AlB$_3$N$_4$ [#44], P = 1 GPa / DFT (LDA) / calculated minimum vertical band gap 2.816 eV
HfZrTi$_2$O$_8$ [#44], (001)-plane biaxial strain: +0.8% / DFT-PBE / calculated minimum vertical band gap 2.542 eV